Ag<sub>3</sub>Al (I4/mmm, tetragonal)
functional: r2SCAN meta-GGA
ε<sub>2</sub>^inter(0.5 eV): 7.2
ε<sub>2</sub>^inter(0.75 eV): 15
ε<sub>2</sub>^inter(1 eV): 9.5
ε<sub>2</sub>^inter(1.25 eV): 6.2
ε<sub>2</sub>^inter(1.5 eV): 6.8
ε<sub>2</sub>^inter(2 eV): 7.3

Sc<sub>3</sub>MgIr<sub>2</sub> (P4/mmm, tetragonal)
functional: r2SCAN meta-GGA
ε<sub>2</sub>^inter(0.5 eV): 49
ε<sub>2</sub>^inter(0.75 eV): 35
ε<sub>2</sub>^inter(1 eV): 39
ε<sub>2</sub>^inter(1.25 eV): 42
ε<sub>2</sub>^inter(1.5 eV): 25
ε<sub>2</sub>^inter(2 eV): 14